According to HSE06 on r²SCAN geometries, tellurium replacing oxygen at the prismatic stacking fault on the (11-20) plane in ZnO (P63mc, #186) (with a shift of 1/2[1-101], charge 0) (remark: not checked against measurements) has an E_seg at the site nearest the fault plane, negative for binding of -0.642 eV.
According to r2SCAN meta-GGA, Os solute atom at an Ru lattice site near the I2 SF on (0001) of Ru (P63/mmc, #194) (remark: not checked against measurements) has an E_seg at the site nearest the fault plane, negative for binding of 0.020 eV and a segregation energy at the lowest-energy site near the fault (negative = bound) of -0.008 eV.
At the PBEsol on r²SCAN geometries level, He_i at a (110) anti-phase boundary (APB) in SiC (F-43m, #216) (after sliding sideways from the ideal structure, charge 0) (remark: not checked against measurements) shows an E_seg at the most favorable fault site, negative for attraction to the fault of -0.315 eV.
At the RPBE on rescaled r²SCAN geometries (VASP) level, substitutional Ti on the Al site at the (111) intrinsic stacking fault in Al (Fm-3m, #225) (remark: not checked against measurements; the reference site may not be converged) shows an E_seg at the site nearest the fault plane, negative for binding of -0.049 eV.
At the HSE06 on r²SCAN geometries level, substitutional Ge on the Ga site at the (111) intrinsic stacking fault in GaN (F-43m, #216) (charge +1) (remark: not checked against measurements) shows a dopant segregation energy at the site closest to the fault plane, taken from the side of the polar fault with the lower dopant energy, negative values meaning segregation is favored of 0.086 eV and a dopant segregation energy at the most favorable site near the fault, taken from the side of the polar fault with the lower dopant energy, negative values meaning segregation is favored of 0.000 eV.
According to r2SCAN meta-GGA, substitutional Ag on the Rh site at the (111) intrinsic stacking fault in Rh (Fm-3m, #225) (remark: not checked against measurements) has an E_seg at the site nearest the fault plane, negative for binding of -0.118 eV.
At the PBEsol on r²SCAN geometries level, interstitial He at the coherent twin boundary on (111) in Cu (Fm-3m) (remark: not checked against measurements) shows an E_seg at the most favorable fault site, negative for attraction to the fault of -0.036 eV.
According to r²SCAN (VASP), substitutional B on the Al site at the (111) intrinsic stacking fault in AlN (F-43m, #216) (charge 0) (remark: not checked against measurements) has an E_seg at the site nearest the fault plane, negative for binding of -0.074 eV.
According to HSE06 on r²SCAN geometries, substitutional Mg on the Zn site at the (111) intrinsic stacking fault in ZnSe (F-43m, #216) (charge 0) (remark: not checked against measurements) has an E_seg at the site nearest the fault plane, negative for binding of -0.022 eV.
According to r2SCAN meta-GGA, Cr in an interstitial site at the coherent twin boundary with (111) twin plane in Si (Fd-3m, #227) (charge +1) (remark: not checked against measurements) has an E_seg at the most favorable fault site, negative for attraction to the fault of -0.012 eV.
At the rev-vdW-DF2 level, a single B-for-Ti substitution 2.8 Å deep in the Si/Ti-terminated C54-TiSi2(131) slab (axes a < b < c, B relaxes off the site) (remark: this method missed its lab check on pure metals; a host atom moved far off its site; metastable, as the impurity lies lower away from the site; reference state: metastable, as the impurity lies lower away from the site) shows a segregation energy ΔE_seg referenced to a like site 4.6 Å beneath the surface (negative values favour this site) of -0.63 eV.
At the r2SCAN meta-GGA level, C_Si at the (110) stacking fault in WSi2 (I4/mmm, #139) (with a shift of 1/4[1-11]) (remark: not checked against measurements; a lower structure may be missing) shows an E_seg at the site nearest the fault plane, negative for binding of -0.016 eV and a segregation energy at the lowest-energy site near the fault (negative = bound) of -0.104 eV.
According to rev-vdW-DF2, Co/Si-terminated CoSi(100) with one Co atom 0.1 Å below the surface replaced by O (O relaxes off the site) (remark: this method missed its lab check on pure metals) has a segregation energy ΔE_seg referenced to a like site 4.3 Å beneath the surface (negative values favour this site) of -3.12 eV.
According to r2SCAN meta-GGA, Ta_Mo at the unstable stacking fault along the 1/2[11-1] slip path on (112) in Mo (Im-3m, #229) (remark: not checked against measurements) has an E_seg at the site nearest the fault plane, negative for binding of 0.090 eV and a segregation energy at the lowest-energy site near the fault (negative = bound) of 0.050 eV.
According to PBEsol on r²SCAN geometries, Sn_B at the (111) CTB in BN (F-43m, #216) (a rotation twin, charge +1) (remark: not checked against measurements) has a dopant segregation energy at the site closest to the fault plane, taken from the side of the polar fault with the lower dopant energy, negative values meaning segregation is favored of -0.186 eV and a dopant segregation energy at the most favorable site near the fault, taken from the side of the polar fault with the lower dopant energy, negative values meaning segregation is favored of -0.263 eV.
At the r²SCAN (VASP) level, Ge_Ga at the (111) CTB in GaAs (F-43m, #216) (a rotation twin, charge +1) (remark: not checked against measurements; uncertain by about 0.005 eV from the potential step across the fault) shows a dopant segregation energy at the site closest to the fault plane, taken from the side of the polar fault with the lower dopant energy, negative values meaning segregation is favored of -0.007 eV and a dopant segregation energy at the most favorable site near the fault, taken from the side of the polar fault with the lower dopant energy, negative values meaning segregation is favored of -0.008 eV.
At the HSE06 on r²SCAN geometries (VASP) level, Bi on Ge's site at the extrinsic stacking fault on (111) in Ge (Fd-3m) (charge +1) (remark: not checked against measurements) shows an E_seg at the site nearest the fault plane, negative for binding of -0.012 eV and a segregation energy at the lowest-energy site near the fault (negative = bound) of -0.065 eV.
At the PBEsol on r²SCAN geometries level, Sc_Ag at the unstable stacking fault along the 1/6[11-2] slip path on (111) in Ag (Fm-3m, #225) (remark: not checked against measurements) shows an E_seg at the site nearest the fault plane, negative for binding of -0.009 eV.
According to r2SCAN meta-GGA, H in an interstitial site at the coherent twin boundary with (112) twin plane in Nb (Im-3m, #229) (after sliding sideways from the ideal structure) (remark: not checked against measurements; the reference site may not be converged) has an E_seg at the most favorable fault site, negative for attraction to the fault of 0.048 eV and a segregation energy at the lowest-energy site near the fault (negative = bound) of 0.027 eV.
According to PBEsol on r²SCAN geometries, He in an interstitial site at the coherent twin boundary with (112) twin plane in Ta (Im-3m, #229) (after sliding sideways from the ideal structure) (remark: not checked against measurements; may not be converged with the cell's size) has an E_seg at the most favorable fault site, negative for attraction to the fault of 0.034 eV.
At the HSE06 on r²SCAN geometries level, Tl substituting for In at an IDB*-type inversion domain boundary on (10-10) in InN (P63mc, #186) (charge 0) (remark: not checked against measurements) shows an E_seg at the site nearest the fault plane, negative for binding of -0.018 eV.
According to RPBE on rescaled rev-vdW-DF2 geometries, Mg in place of one Si atom 0.6 Å below the Ni-terminated δ-Ni2Si(100) surface (axes b < a < c) (remark: the same calculation in rev-vdW-DF2 missed its lab check on pure metals) has a segregation energy ΔE_seg referenced to a like site 3.5 Å beneath the surface (negative values favour this site) of -0.01 eV.
According to PBEsol on rescaled r²SCAN geometries (VASP), substitutional Cd on the In site at the (111) intrinsic stacking fault in InSb (F-43m, #216) (charge -1) (remark: not checked against measurements; uncertain by about 0.005 eV from the potential step across the fault) has a dopant segregation energy at the site closest to the fault plane, taken from the side of the polar fault with the lower dopant energy, negative values meaning segregation is favored of 0.016 eV and a dopant segregation energy at the most favorable site near the fault, taken from the side of the polar fault with the lower dopant energy, negative values meaning segregation is favored of 0.001 eV.
According to HSE06 on r²SCAN geometries, Mn_Ga at the (111) CTB in GaSb (F-43m, #216) (a rotation twin, charge -1) (remark: not checked against measurements) has a dopant segregation energy at the site closest to the fault plane, taken from the side of the polar fault with the lower dopant energy, negative values meaning segregation is favored of -0.011 eV.